Calculated properties

* Ba2Mn2Sb2O (space group P6_3/mmc): r²SCAN+rVV10 hole effective mass in the heaviest direction 5.32 m_e, energy separation to the next band at the valence band maximum 0.09 eV, smallest splitting between the lowest and next conduction bands near the conduction band minimum 0.00 eV, minimum energy spacing between the highest and second-highest valence bands near the band edge 0.00 eV, energy of the lowest opposite-spin conduction state above the conduction band minimum 0.00 eV, splitting between the spin-up and spin-down valence band maxima 0.00 eV
* CsInBr3 (space group Fm-3m): r²SCAN+rVV10 hole effective mass in the heaviest direction 0.51 m_e, energy separation to the next band at the valence band maximum 2.26 eV, smallest splitting between the lowest and next conduction bands near the conduction band minimum 3.49 eV, minimum energy spacing between the highest and second-highest valence bands near the band edge 1.93 eV